According to PET-OMat-S (machine-learned potential), Li2MgZnN2 (space group R3m, no. 160) (remark: without LO-TO splitting) has a highest zone-center phonon of 535 cm-1.

According to DFT-LDA, C18H12AgS12 (space group P-1, no. 2) has a density of states within about 0.4 eV of the Fermi level of 0.127 states/eV per atom.

According to DFT (PBEsol), YTaN2 (space group P3m1, no. 156) (P3m1 atomic arrangement with 38% mixed pairs) has a formation energy of -1.6 eV/atom.

According to rev-vdW-DF2, WOBr3 (space group C2/m) has a formation energy of -1.2 eV/atom. When WOBr3 (phase not stated) is measured, the formation enthalpy is -527 kJ/mol, or -1.09 eV/atom (single crystal).

At the r2SCAN+D3(BJ) level, Ga7AlTe8 (space group P3m1) shows a theoretical band gap of 0.6 eV.

At the DFT-LDA level, BaMoCl6 (space group R-3, no. 148) shows a theoretical band gap of 0.0 eV.

At the DFT-LDA level, HfVO4 (space group I-4m2) (on the lattice of HfSnO4) shows a magnetic moment of 0.2 μB/atom.

At the r2SCAN meta-GGA level, K4CdCl6 (potassium hexachlorocadmate) (space group R-3c, no. 167) (biaxially strained by +3% in the (0001) plane) shows a theoretical band gap of 4.7 eV.

According to r2SCAN meta-GGA, Sr4Rh3P (space group Pmm2, no. 25) has a volume of 27 Å³/atom.

At the vdW-DF-cx level, MgCdZn2O4 (space group Cmmm) shows an electron effective mass of 0.18 m_e.

At the LDA (VWN) level, Au7Mn2 (space group P-31m) (remark: not the ground state) shows a theoretical band gap of 0.0 eV.

According to r2SCAN meta-GGA, orthorhombic dichromium boride (+3.6% (001) biaxial strain, out-of-plane dimension fixed) has a density of states within about 0.4 eV of the Fermi level of 0.807 states/eV per atom, an energy relative to the unstrained cell of 52.41 meV/atom and a mean in-plane stress, positive in tension of 23.12 GPa.

According to r2SCAN meta-GGA, NbTa8 (space group I4/mmm, no. 139) (lattice parameters set to NbW8 values) has a mean distance to the nearest neighbour of 2.752 Å and a mean distance from the Ta site to its 8 nearest neighbours of 2.760 Å.

At the EAM (force field) level, B20 PtAl shows an elastic constant C11 of 134.5 GPa, an elastic constant C12 of 153.5 GPa and an elastic constant C44 of 20.16 GPa.

According to DFT (PBEsol), In2Te (space group P6_3/mmc, no. 194) (lattice parameters set to In2Se values) has a density of states within about 0.2 eV of the Fermi level of 0.384 states/eV per atom.

According to PET-OMAD-S (machine-learned potential), Mg2GeSiN4 (space group I-4, no. 82) has a lowest optical phonon at the zone centre (negative if imaginary) of 260.5 cm⁻¹.

At the DFT (PBEsol) level, Au2NiSn (space group P4/nmm, no. 129) (remark: without LO-TO splitting) shows a highest zone-center phonon of 205 cm-1.

According to DFT (PBEsol), Sc6MgZnO2 (space group Fm-3m, no. 225) has a volume of 17 Å³/atom.

According to HSE12, α-PbO2 (space group Pbcn) (-1.6% uniaxial strain along [100]) has a theoretical smallest direct gap of 0.461 eV.

At the r2SCAN meta-GGA level, CrRu2Rh6 (space group C2/m, no. 12) (biaxially strained by -1.2% in the (001) plane) shows a longest distance from Rh to its first shell of neighbours of 2.803 Å and a strain normal to the (001) plane of 0.763 %.

According to HSE06 hybrid DFT, Ag3LaGa2O6 (space group C2/m) (+2% uniaxial strain along [100]) has a longest distance from Ag to its first shell of neighbours of 2.084 Å and a mean transverse strain of -0.468 %.

At the r2SCAN+D3(BJ) level, TaWV2Se8 (space group Imm2) (spins ferromagnetic) shows a volume of 21 Å³/atom.

At the HISS level, MnPtCu2 (space group P4/mmm, no. 123) (pressure: 5 GPa) shows a magnetic moment of 1.2 μB/atom.

At the MACE-MPA-0 (machine-learned potential) level, MgCoAl4O8 (space group F-43m, no. 216) shows a shear modulus (Hill average) of 93.28 GPa, a Young's modulus (Hill average) of 240.0 GPa, an elastic constant C11 of 262.6 GPa, an elastic constant C12 of 149.5 GPa, an elastic constant C44 of 130.4 GPa and a Poisson's ratio (Hill average) of 0.286.